AgAlMg₂Te₄ [I4̄2m], Li atom occupying a Mg lattice site by derived from HSE06, and from the study of a defect (r2SCAN+rVV10, against HSE06's band edges, with one trapped carrier's self-interaction removed) → distance of the dopant's acceptor level from the nearer band edge 0.41 eV